{"compound": "As dangling bond (backed by one Al, one Ga and one In) with added H near the interface of Al2O3 on As-terminated In0.5Ga0.5As(001)", "system": "0.8 Å inside In0.5Ga0.5As from interface 2, where its bottom As-terminated (001) surface meets Al2O3", "method": "DFT-r2SCAN", "remark": "one site in one model; shallow levels aren't counted; a lower structure may be missing", "charge state with the lowest formation energy at every Fermi level in the In0.5Ga0.5As gap [e]": 0.00}